1. a shorted capacitor of polar (Pca21) ZrO2 (001) between N-ended WN(0001) electrodes, 8 cation planes thick, NiAs-type WN strained to fit the film, abrupt single-domain model, polarization counted from cubic fluorite: PBEsol in Quantum ESPRESSO on r2SCAN+rVV10 geometries (remark: the same calculation in HSE06 missed its lab check; the electrode is strained by up to 6.8%; an electrode reconstructed) Φ$_{n}$ (P pointing away from the interface) 1.04 eV, Φ$_{n}$ (P pointing toward the interface) 2.60 eV, φ$_{Bp}$ at the interface where P points from the electrode into the film 2.84 eV, p-type Schottky barrier with polarisation pointing towards the interface 1.28 eV
2. 4H-SiC (P63mc) doped with 7.6×10²⁰ cm⁻³ Sb (1.56% of the C sublattice), charge-neutral periodic doping, hexagonal site bonded to 4 silicon atoms, cell fixed to the undoped r2SCAN lattice, dopant site symmetry 3m, no spin-orbit interaction: HSE06 on r2SCAN geometries (remark: not checked against measurements; another form is close in energy, and other methods may prefer it) number of conduction electrons per impurity atom 1
3. gas-phase dissociative electron attachment e⁻ + ZrEt4 → ZrEt3⁻ + C2H5: ωB97M-V//ωB97X-D3(BJ) (remark: not checked against measurements) E$_{th}$ (thermochemical, 0 K) 2.53 eV
4. bare monoclinic ZrO2(-111), Cl atom (bonded to 2 Zr of the surface) of reacted Cl2 (split into Cl (on O) and Cl (on Zr)), coverage 0.75 per nm²: r2SCAN ΔSCF on r2SCAN+rVV10 geometries (remark: its lab check passed, but had no case like this; other products may be lower) Cl 2p3/2 binding energy (referenced to the vacuum level of the adsorbate-free surface, calibrated to one measured line) 203.23 eV
5. polar orthorhombic (Pca21) Hf0.5Zr0.5O2 with Ca on 3.12% of the cation sites and compensating vacancies on 1.56% of the O sites, clamped to the polar phase's (111) plane at +1% biaxial strain, in its own lowest orientation, one quasi-random Zr16Hf15CaO63 cell: r2SCAN+rVV10 effective CN of O 3.4, average bond length of O 2.143 Å
6. gas-phase reaction W(CO)5(PF3) → W(CO)4(PF3) + CO: a collision-limit estimate on r2SCAN-D4//PBE0-D3(BJ) (remark: not checked against measurements) upper-limit estimate of log10(k$_{∞}$ / s⁻¹) at T = 200 °C -5.1, upper-limit estimate of log10(k$_{∞}$ / s⁻¹) at T = 300 °C -1.1, upper-limit estimate of log10(k$_{∞}$ / s⁻¹) at T = 400 °C 1.6
7. GaAs, substitutional platinum on the gallium site (PtGa), -1 charge state, 1 × 10²⁰ defects per cm³, excluding phonon scattering by free carriers: r2SCAN + T-matrix and Boltzmann transport (remark: this method missed its lab check on dopants that give free carriers; the defect's scattering is probably a little low; rough, as its electronic state depends on the k-points; sensitive to a small gap between the defect's levels) κ$_{L}$ at 200 K 24.5 W/mK, κ$_{L}$ at 400 K 14.9 W/mK, κ$_{L}$ at 600 K 10.9 W/mK
8. OH-terminated a-InGaZnO$_{4}$ (rearranged) after substitution of F for 6.9 OH per nm², removal of one surface atom as ZnF2(g), cell area 1.16 nm²: r2SCAN+rVV10 (remark: not checked against measurements; an upper bound; one patch of a glass that a learned potential made) removal energy at the easiest site found, with any ligands taken from the surface 4.22 eV